First-principles data

LaAu5Ga2Sn (P4/mmm), neutral Sn vacancy, 36-atom cell, from the pure elements; MACE-MPA-0 (machine-learned potential); formation energy: 0.73 eV
ZrSnS4, two-dimensional (2D) nanosheet; HSE12s; electron affinity: 6.19 eV